First-principles data

We ran DFT (r2SCAN) on ScTi<sub>4</sub>Ni<sub>5</sub> (#123) and found that its normalized volume derivative of the magnetic moment, (V/M)(dM/dV) is 2.97 and its bulk modulus under hydrostatic loading is 150 GPa.